We ran PBEsol+DMFT on cubic BaFeO3 (Pm-3m) (-2.4% uniaxial strain along [111]) and found that its calculated band-gap energy is 0.00 eV.
When Na<sub>3</sub>InCl<sub>6</sub> (sodium indium chloride) (No. 146) (under an applied pressure of 2 GPa) is calculated with LDA, the calculated band-gap energy is 3.57 eV.
We ran HSE06 on Cd<sub>5</sub>HgS<sub>3</sub>TeSe<sub>2</sub> (No. 8) (ε<sub>biax</sub> = -0.8% in the (001) plane) and found that its calculated band-gap energy is 1.06 eV.
We ran HSE06 on strontium orthogermanate (No. 64) (lattice fixed to that of Sr<sub>2</sub>SnO<sub>4</sub>) and found that its calculated band-gap energy is 3.55 eV.
We ran LDA on HfSnO4 (P-3m1) and found that its calculated band-gap energy is 1.94 eV.
We ran r2SCAN on intermetallic Ta<sub>5</sub>CuAl<sub>4</sub> (No. 123) and found that its calculated band-gap energy is 0.00 eV.
We ran HSE12s on BaMgCu (P4/nmm) and found that its calculated band-gap energy is 0.00 eV.
When intermetallic Pt<sub>2</sub>NiAgCo<sub>8</sub> (No. 10) (under uniaxial strain of +2% in the [010] direction, other dimensions fixed) is calculated with PBEsol, the calculated band-gap energy is 0.00 eV.